Ge6SnSSe6 (space group No. 160)
functional: MACE-MPA-0 (machine-learned potential)
B0: 29 GPa